Calculated properties

Q: What does ωB97M-V//PBE0-D3(BJ) give for the gas-phase reaction In(NEtMe)3 → In(NHMe)(NEtMe)2 + C2H4 (remark: not checked against measurements)?
A: The activation enthalpy at 298 K (one step) is 260.4 kJ/mol, the Gibbs energy of activation at 298 K and 1 bar (one step) is 261 kJ/mol, the Gibbs energy of activation at 500 K and 1 bar (one step) is 262 kJ/mol and the Gibbs energy of activation at 700 K and 1 bar (one step) is 263 kJ/mol.

Task: estimate the ωB97M-V//PBE0-D3(BJ) result for the gas-phase reaction AlMe2(iBu) → AlHMe2 + Me2C=CH2 (remark: this method missed its lab check).
Answer: activation enthalpy at 298 K (one step) 105.2 kJ/mol, Gibbs energy of activation at 298 K and 1 bar (one step) 114 kJ/mol, Gibbs energy of activation at 500 K and 1 bar (one step) 117 kJ/mol and Gibbs energy of activation at 700 K and 1 bar (one step) 120 kJ/mol

Task: estimate the r2SCAN-D4//ωB97X-D3(BJ) result for the gas-phase reaction MoOF4 + SiH3NHSiH3 → Mo(N(SiH3)2)(OH)F4 (second reactant: a molecular model of an imide bridge; surface modeled: silicon nitride) (remark: not checked against measurements).
Answer: activation enthalpy at 298 K (from separated reactants, singlet path) 121.2 kJ/mol

Task: estimate the CCSD(T)//ωB97X-D3(BJ) result for the ligand-exchange pathway from HfCl4 + Si2H6 to HfHCl3 + SiH3SiH2Cl in the gas phase (remark: not checked against measurements; the saddle lies below the separated products; its basis overbinds saddles with such heavy atoms, so the barrier is probably too low).
Answer: activation enthalpy at 298 K (from separated reactants, singlet path) 113.4 kJ/mol

Task: estimate the ωB97M-V//PBE0-D3(BJ) result for the gas-phase reaction Al(CH3CH(CH3)O)Cl2 → Al(CH3)Cl2 + CH3CHO (remark: this method missed its lab check on main-group barriers; the saddle lies below the separated products).
Answer: activation enthalpy at 298 K (one step) 141.8 kJ/mol

Q: What does ωB97M-V//PBE0-D3(BJ) give for the gas-phase reaction SiH2(NMe2)2 + HF → SiH2F(NMe2) + HNMe2 (remark: not checked against measurements; the barrier from the reactants' complex may be much higher)?
A: The activation enthalpy at 298 K (one step, from separated reactants) is 0.6 kJ/mol, the Gibbs energy of activation at 298 K and 1 bar (one step, from separated reactants) is 47 kJ/mol, the Gibbs energy of activation at 500 K and 1 bar (one step, from separated reactants) is 79 kJ/mol and the Gibbs energy of activation at 700 K and 1 bar (one step, from separated reactants) is 111 kJ/mol.

Q: What does r2SCAN-D4//PBE0-D3(BJ) give for the gas-phase reaction AlH2Ph → AlH + C6H6 (remark: not checked against measurements)?
A: The activation enthalpy at 298 K (one step) is 270.6 kJ/mol.

Q: What does ωB97M(2)//PBE0-D3(BJ) give for the gas-phase reaction Sn(NiPr2)4 → SnH(NiPr2)3 + iPrN=CMe2 (remark: not checked against measurements)?
A: The activation enthalpy at 298 K (one step) is 244.8 kJ/mol.

Task: estimate the PBE0-D3(BJ)//ωB97X-D3(BJ) result for the insertion SiH(CH3)3(g) + SiH2(g) → CH3SiH2SiH(CH3)CH3(g) (remark: the same calculation in ωB97M-V missed its lab check on activation energies).
Answer: activation enthalpy at 298 K (from separated reactants, singlet path) 15.7 kJ/mol

Q: What does PBE0-D3(BJ) give for the gas-phase reaction SnH3Me → SnH2 + CH4 (remark: not checked against measurements)?
A: The activation enthalpy at 298 K (one step) is 222.4 kJ/mol and the activation entropy at 298 K and 1 bar (one step) is 13 J/(mol K).

Task: estimate the ωB97M-V//PBE0-D3(BJ) result for the gas-phase reaction W(OEt)6 + H2O → W(OH)(OEt)5 + EtOH (remark: not checked against measurements; the barrier from the reactants' complex may be much higher).
Answer: activation enthalpy at 298 K (one step, from separated reactants) 61.2 kJ/mol, Gibbs energy of activation at 298 K and 1 bar (one step, from separated reactants) 117 kJ/mol, Gibbs energy of activation at 500 K and 1 bar (one step, from separated reactants) 153 kJ/mol and Gibbs energy of activation at 700 K and 1 bar (one step, from separated reactants) 189 kJ/mol

Task: estimate the ωB97M-V//ωB97X-D3(BJ) result for the gas-phase ligand exchange Pt(acac)2 + BH3 → PtH(acac) + BH2OC(CH3)(CHC(CH3)(O)) (acac: acetylacetonate) (remark: not checked against measurements).
Answer: activation enthalpy at 298 K (from separated reactants, singlet path) 24.2 kJ/mol

Q: What does PBE0-D3(BJ) give for the gas-phase reaction Ir(C5Me5)(CO)2 + H2 → IrH(CO)2 + C5Me5H (remark: not checked against measurements; the saddle lies below the separated products; oxidative addition wasn't searched)?
A: The activation enthalpy at 298 K (one step, from separated reactants) is 145.3 kJ/mol and the activation entropy at 298 K and 1 bar (one step, from separated reactants) is -107 J/(mol K).

Q: What does PBE0-D3(BJ) give for the gas-phase reaction MgCp2 + NH3 → MgCp(NH2) + CpH (remark: not checked against measurements; the saddle lies below the separated products; the barrier from the reactants' complex may be much higher)?
A: The activation enthalpy at 298 K (one step, from separated reactants) is 75.5 kJ/mol and the activation entropy at 298 K and 1 bar (one step, from separated reactants) is -126 J/(mol K).

Q: What does PW6B95-D3(BJ)//ωB97X-D3(BJ) give for the gas-phase oxidative addition MoI4 + NH3 → MoH(NH2)I4 (remark: the same calculation in ωB97M-V missed its lab check on activation energies)?
A: The activation enthalpy at 298 K (from separated reactants, triplet path) is 176.7 kJ/mol.

Task: estimate the ωB97M-V//PBE0-D3(BJ) result for the gas-phase reaction InMe2(OiPr) + NH3 → InMe(NH2)(OiPr) + CH4 (remark: not checked against measurements; the barrier from the reactants' complex may be much higher).
Answer: activation enthalpy at 298 K (one step, from separated reactants) 86.5 kJ/mol, Gibbs energy of activation at 298 K and 1 bar (one step, from separated reactants) 134 kJ/mol, Gibbs energy of activation at 500 K and 1 bar (one step, from separated reactants) 167 kJ/mol and Gibbs energy of activation at 700 K and 1 bar (one step, from separated reactants) 199 kJ/mol

Q: What does PBE0-D3(BJ) give for the gas-phase reaction SnH3(OEt) → SnH2 + EtOH (remark: not checked against measurements)?
A: The activation enthalpy at 298 K (one step) is 183.9 kJ/mol and the activation entropy at 298 K and 1 bar (one step) is 2 J/(mol K).

Task: estimate the ωB97M(2)//PBE0-D3(BJ) result for the gas-phase reaction HfCp(OiPr)3 → HfCp(OH)(OiPr)2 + propene (remark: not checked against measurements).
Answer: activation enthalpy at 298 K (one step) 261.7 kJ/mol

Task: estimate the ωB97M(2)//PBE0-D3(BJ) result for the gas-phase reaction AlH(CH3)I → Al(CH3) + HI (remark: the same calculation in ωB97M-V missed its lab check on main-group barriers).
Answer: activation enthalpy at 298 K (one step) 263.2 kJ/mol

Q: What does r2SCAN+rVV10//ωB97M-V give for the gas-phase reaction AlH2I → AlH + HI (remark: the same calculation in ωB97M-V missed its lab check on main-group barriers; the saddle lies below the separated products)?
A: The activation enthalpy at 298 K (one step) is 234.5 kJ/mol.

Q: What does CCSD(T)//PBE0-D3(BJ) give for the gas-phase reaction Mo(EtCp)2H2 + NH3 → Mo(EtCp)H2(NH2) + EtCpH (remark: not checked against measurements; the saddle lies below the separated products; the barrier from the reactants' complex may be much higher)?
A: The activation enthalpy at 298 K (one step, from separated reactants) is 206.0 kJ/mol.

Task: estimate the PBE0-D3(BJ) result for the gas-phase reaction Al(NEtMe)3 + H2O → Al(NEtMe)2(OH) + HNEtMe (remark: not checked against measurements; the saddle lies below the separated products; the reactants first form a complex; the barrier from the reactants' complex may be much higher).
Answer: activation enthalpy at 298 K (one step, from separated reactants) -61.4 kJ/mol and activation entropy at 298 K and 1 bar (one step, from separated reactants) -172 J/(mol K)

Q: What does ωB97M-V//ωB97X-D3(BJ) give for the gas-phase abstraction Ru(dmpd)2 + H → Ru(CH3C(CH2)CHC(CH2)CH2)(dmpd) + H2 (dmpd: 2,4-dimethylpentadienyl) (remark: this method missed its lab check on activation energies)?
A: The activation enthalpy at 298 K (from separated reactants, doublet path) is 33.9 kJ/mol.

Task: estimate the ωB97M-V//PBE0-D3(BJ) result for the gas-phase reaction SiCl3(NEtMe) → SiCl3(NHMe) + C2H4 (remark: not checked against measurements).
Answer: activation enthalpy at 298 K (one step) 305.9 kJ/mol, Gibbs energy of activation at 298 K and 1 bar (one step) 306 kJ/mol, Gibbs energy of activation at 500 K and 1 bar (one step) 305 kJ/mol and Gibbs energy of activation at 700 K and 1 bar (one step) 304 kJ/mol

Q: What does PBE0-D3(BJ)//ωB97X-D3(BJ) give for the gas-phase abstraction ZnCl2 + CH3 → ZnCl + CH3Cl (remark: the same calculation in ωB97M-V missed its lab check on activation energies)?
A: The activation enthalpy at 298 K (from separated reactants, doublet path) is 78.9 kJ/mol.

Q: What does ωB97M-V//ωB97X-D3(BJ) give for the gas-phase protolysis Ni(CH2CHCH2)Cp + HI → NiCpI + CH3CHCH2 (remark: this method missed its lab check on activation energies)?
A: The activation enthalpy at 298 K (from separated reactants, singlet path) is 57.8 kJ/mol.

Q: What does PW6B95-D3(BJ)//ωB97X-D3(BJ) give for the gas-phase reaction Si(CH3)3(NHSi(CH3)3) + C6H5OH → Si(CH3)3(OC6H5) + Si(CH3)3(NH2) (second reactant: a molecular model of a phenolic hydroxyl; surface modeled: an oxidised carbon mask, or a resist) (remark: not checked against measurements; part of the path wasn't followed, so the barrier may be higher)?
A: The activation enthalpy at 298 K (from separated reactants, singlet path) is 77.4 kJ/mol.

Task: estimate the ωB97M-V//PBE0-D3(BJ) result for the gas-phase reaction Lu(NMe2)3 → LuH(NMe2)2 + MeN=CH2 (remark: not checked against measurements; the saddle lies below the separated products).
Answer: activation enthalpy at 298 K (one step) 96.6 kJ/mol, Gibbs energy of activation at 298 K and 1 bar (one step) 96 kJ/mol, Gibbs energy of activation at 500 K and 1 bar (one step) 97 kJ/mol and Gibbs energy of activation at 700 K and 1 bar (one step) 97 kJ/mol

Q: What does PW6B95-D3(BJ)//ωB97X-D3(BJ) give for the gas-phase abstraction pathway from IrH(CO)4 + H to Ir(CO)4 + H2 (remark: the same calculation in ωB97M-V missed its lab check on activation energies; strong spin-orbit coupling is left out)?
A: The activation enthalpy at 298 K (from separated reactants, doublet path) is -1.8 kJ/mol.

Task: estimate the ωB97M(2)//PBE0-D3(BJ) result for the gas-phase reaction GaH3 → GaH + H2 (remark: not checked against measurements).
Answer: activation enthalpy at 298 K (one step) 248.2 kJ/mol

Task: estimate the PW6B95-D3(BJ)//ωB97X-D3(BJ) result for the gas-phase protolysis Rh(acac)(cod) + HI → Rh(cod)I + Hacac (Hacac: acetylacetone (enol), acac: acetylacetonate, cod: 1,5-cyclooctadiene) (remark: the same calculation in ωB97M-V missed its lab check on activation energies; the saddle lies below the separated products).
Answer: activation enthalpy at 298 K (from separated reactants, singlet path) 7.0 kJ/mol

Q: What does r2SCAN-D4//PBE0-D3(BJ) give for the gas-phase reaction ZnMe(NHMe) → ZnHMe + HN=CH2 (remark: not checked against measurements)?
A: The activation enthalpy at 298 K (one step) is 160.8 kJ/mol.